the elementary step Ti(NH)F2* → TiNF2* + H* at the N/Ti-terminated (100) surface of TiN was studied in harmonic transition-state theory on RPBE//rev-vdW-DF2, where its log10 of the forward rate constant in s⁻¹ (200 °C) equals -2.4, its log10 of the forward rate constant in s⁻¹ (300 °C) equals 0.1, its log10 of the forward rate constant in s⁻¹ (400 °C) equals 1.8 and its log10 of the backward rate constant in s⁻¹ (300 °C, per site at unit coverages) equals 7.6.
the reaction cyclo[C(CH3)(O)CHCHCHCH]* → (MeCp)* + O* on Rh(111) was studied in harmonic transition-state theory on optB88-vdW//rev-vdW-DF2 (remark: the same calculation in rev-vdW-DF2 missed its lab check on barriers), where its log10 of the forward rate constant in s⁻¹ (200 °C) equals 8.4, its log10 of the forward rate constant in s⁻¹ (300 °C) equals 9.2, its log10 of the forward rate constant in s⁻¹ (400 °C) equals 9.8 and its log10 of the backward rate constant in s⁻¹ (300 °C, per site at unit coverages) equals 0.6.
Within harmonic transition-state theory on RPBE//rev-vdW-DF2, the reaction Ru(acac)* + O* → Ru* + CH3C(O)2CHC(CH3)O* on Ru(0001) (acac: acetylacetonate) (remark: the saddle is only one stage's, and another may be higher; DFT didn't follow the whole path) is found to have a log10 of the forward rate constant in s⁻¹ (200 °C, per site at unit coverages) of -12.8, a log10 of the forward rate constant in s⁻¹ (300 °C, per site at unit coverages) of -8.6, a log10 of the forward rate constant in s⁻¹ (400 °C, per site at unit coverages) of -5.7 and a log10 of the backward rate constant in s⁻¹ (300 °C, per site at unit coverages) of 7.7.
Within harmonic transition-state theory on RPBE//rev-vdW-DF2, scission of surface-bound MoO(OH)Br2 into surface-bound MoOBr2 and OH on Mo(111) is found to have a log10 of the forward rate constant in s⁻¹ (200 °C) of 10.7, a log10 of the forward rate constant in s⁻¹ (300 °C) of 11.1, a log10 of the forward rate constant in s⁻¹ (400 °C) of 11.4 and a log10 of the backward rate constant in s⁻¹ (300 °C, per site at unit coverages) of 5.7.
the reaction CH3CH(CH3)NC(CH3)NC(CH)CH3* → CH3CH(CH3)NC(CH3)N* + CH3CCH* on Co/Si-terminated CoSi(100) was studied in harmonic transition-state theory on rev-vdW-DF2 (remark: this method missed its lab check on barriers), where its log10 of the forward rate constant in s⁻¹ (200 °C) equals 8.5, its log10 of the forward rate constant in s⁻¹ (300 °C) equals 9.4, its log10 of the forward rate constant in s⁻¹ (400 °C) equals 10.1 and its log10 of the backward rate constant in s⁻¹ (300 °C, per site at unit coverages) equals 7.6.
Al(N(CH3)2)2* + TaCl5* → Al(N(CH3)2)2Cl* + TaCl4* on the Al-terminated Al3Ta(110) surface was studied in harmonic transition-state theory on r2SCAN+rVV10//rev-vdW-DF2 (remark: the same calculation in rev-vdW-DF2 missed its lab check on barriers; a lower minimum lies just before the saddle), where its log10 of the forward rate constant in s⁻¹ (200 °C, per site at unit coverages) equals 11.1, its log10 of the forward rate constant in s⁻¹ (300 °C, per site at unit coverages) equals 11.2 and its log10 of the forward rate constant in s⁻¹ (400 °C, per site at unit coverages) equals 11.3.
Within harmonic transition-state theory on RPBE//rev-vdW-DF2, the fragmentation of adsorbed SiH3SiH2SiH2 into SiH2SiH2 and SiH3 adspecies on Si-terminated TiSi2(111), Strukturbericht C54 is found to have a log10 of the forward rate constant in s⁻¹ (200 °C) of 8.6, a log10 of the forward rate constant in s⁻¹ (300 °C) of 9.3, a log10 of the forward rate constant in s⁻¹ (400 °C) of 9.7 and a log10 of the backward rate constant in s⁻¹ (300 °C, per site at unit coverages) of 7.6.
Within harmonic transition-state theory on RPBE//rev-vdW-DF2, the reaction Si2* → 2 Si* on Ni/Si-terminated NiSi(111) (remark: an adsorbate's atoms are at most weakly bonded to each other; the barrier may be far too high, as the path may not begin at the reactant's lowest pose) is found to have a log10 of the forward rate constant in s⁻¹ (200 °C) of 5.2, a log10 of the forward rate constant in s⁻¹ (300 °C) of 6.5 and a log10 of the forward rate constant in s⁻¹ (400 °C) of 7.4.